At the r2SCAN+rVV10 level, Rb3UPu2Se6 in C2/m shows a calculated smallest valence-to-conduction band separation at the same k-point of 0.24 eV.
At the r2SCAN level, Ca2CuGa2 in C2/m shows a 11 component of the elastic stiffness tensor in Voigt notation of 71.2 GPa, a 12 component of the elastic stiffness tensor in Voigt notation of 40.2 GPa, a 13 component of the elastic stiffness tensor in Voigt notation of 35.0 GPa, a 22 component of the elastic stiffness tensor in Voigt notation of 92.8 GPa, a 23 component of the elastic stiffness tensor in Voigt notation of 32.9 GPa and a 33 component of the elastic stiffness tensor in Voigt notation of 89.0 GPa.